Simulation summary

Task: estimate the r²SCAN result for Ca$_2$Au$_2$O$_3$ (Pmm2).
Answer: total magnetic moment per atom 0.00 μ_B/atom

Task: estimate the r²SCAN result for Na2CBr (Immm).
Answer: total magnetic moment per atom 0.00 μ_B/atom

Q: What does r2SCAN+rVV10 give for PbAu2O5 (Imma)?
A: The total magnetic moment per atom is 0.00 μ_B/atom.

Task: estimate the r²SCAN result for AlMo$_3$O$_6$ (P-62m).
Answer: total magnetic moment per atom 0.00 μ_B/atom

Q: What does r²SCAN give for ScFe$_4$Al$_8$ (I4/mmm)?
A: The total magnetic moment per atom is 0.51 μ_B/atom.

Task: estimate the r²SCAN result for Li$_5$Cu$_{14}$Au$_4$As$_2$Cl$_3$ (P4/mmm).
Answer: total magnetic moment per atom 0.00 μ_B/atom

Task: estimate the vdW-DF3-opt2 result for rock-salt SnSe (Fm-3m).
Answer: total magnetic moment per atom 0.00 μ_B/atom

Q: What does r2SCAN+rVV10 give for AlSiNSeF2 (Pm)?
A: The total magnetic moment per atom is 0.00 μ_B/atom.

Q: What does r²SCAN give for Li$_5$Cd$_4$Al$_2$VS$_{12}$ (P2)?
A: The total magnetic moment per atom is 0.00 μ_B/atom.

Task: estimate the r²SCAN result for ScW$_4$B (Pmmn) (remark: the magnetic order is undecided).
Answer: total magnetic moment per atom 0.08 μ_B/atom

Q: What does r²SCAN give for Cs2GeSi (C2/c)?
A: The total magnetic moment per atom is 0.00 μ_B/atom.

Q: What does r²SCAN give for CoMn$_4$FeN$_4$ (Cmmm)?
A: The total magnetic moment per atom is 0.00 μ_B/atom.